Simulation summary

With r²SCAN, we obtain for FePt5 (No. 12) a magnetic moment per atom of 0.84 μB per atom.

With GGA-PBEsol, we obtain for Ge substituting for N in Sr3NBi (No. 221) (1 in every 7 substituted) a substitution energy of 2.99 eV.

Calculations on the (100) surface of In3PAs2 (I-4m2) (4.3 Å film) with r²SCAN yield an E_vac − E_VBM of 5.34 eV.

With DFT-LDA, we obtain for Ag substituting for Sn in hexagonal Ti3Sn (x_Ag = 25%) (remark: doubtful: the average over energy may be far from the value at the Fermi level itself, and can even change the other way) a density of states N(E) averaged over approximately EF ± 0.4 eV of 1.196 states/eV per atom.

With WC, we obtain for Ge substituting for In in BaInSnH (P3m1) (1 in 9) (remark: doubtful: it includes the strain energy of another functional's geometry) a substitution energy of 0.48 eV.

Calculations on Ca2Mg10AlGa3 (C2) with DFT-LDA (remark: doubtful: it includes the strain energy of another functional's geometry) yield a ΔHf of -0.16 eV/atom.

With r2SCAN+SOC, we obtain for Al substituting for Si in Ni6SiS2 (No. 107) (1 in every 4 substituted) a density of states N(E) averaged over approximately EF ± 0.4 eV of 0.600 states/eV per atom.

With DFT-LDA, we obtain for ZnCdSn2Sb4 (No. 82) an incompressibility of 48 GPa.

Calculations on a neutral Sc monovacancy in ScFe4Ga (No. 216) (periodic cell with 24 atoms) with HSE yield a density of states N(E) averaged over approximately EF ± 0.4 eV of 0.478 states/eV per atom, a spin polarisation in the vicinity of the Fermi level of -20.72 %, a total spin moment per cell of 43.37 μ_B and a largest single-site spin moment (m_max) of 3.008 μ_B.

With AM05, we obtain for NaCu4SeS3 (P3m1) a density of states N(E) averaged over approximately EF ± 0.4 eV of 0.266 states/eV per atom.

Calculations on the (10-10) surface of UAu2 (P6/mmm) (8.3 Å film) with r²SCAN (remark: not the ground state) yield a density of states N(E) averaged over approximately EF ± 0.2 eV of 0.944 states/eV per atom, a spin polarisation in the vicinity of the Fermi level of 56.16 % and a largest single-site spin moment (m_max) of 3.096 μ_B.

Calculations on a neutral Tl-on-Sm antisite in SmTlS2 (R-3m) (28-atom cell) with r²SCAN yield a total spin moment per cell of 30.22 μ_B and a largest single-site spin moment (m_max) of 5.004 μ_B.

With HSE, we obtain for YCd2BiO6 (No. 146) a theoretical energy gap between occupied and unoccupied states of 2.592 eV.

With HSE, we obtain for a neutral Pt-on-B antisite in CaPt3B (No. 187) (30-atom host supercell, chemical potentials taken from the elemental phases) (remark: doubtful: it includes the strain energy of another functional's geometry) a formation enthalpy of 2.27 eV.

With r²SCAN, we obtain for Hf substituting for Ca in CaMg3 (No. 194) (1 in every 12 substituted) a unit-cell edge length a of 6.794 Å, a cell parameter along the c axis of 5.269 Å, an average distance from the dopant site to its 12 nearest neighbors of 3.212 Å and a volumetric strain based on volume per atom of -2.001 %.

Calculations on ScBi7O4S8 (No. 107) with rev-vdW-DF2 yield a ΔHf of -1.04 eV/atom.